Calculated properties

Q: What does r2SCAN give for the N-S pair (interstitial N and S on Cu's site) in Cu (space group Fm-3m) (108-site supercell, 3.97 Å apart, sharing 1 host neighbour, N beside 6 Cu)?
A: The off-centre shift of sulfur relative to its lattice site is 0.09 angstrom.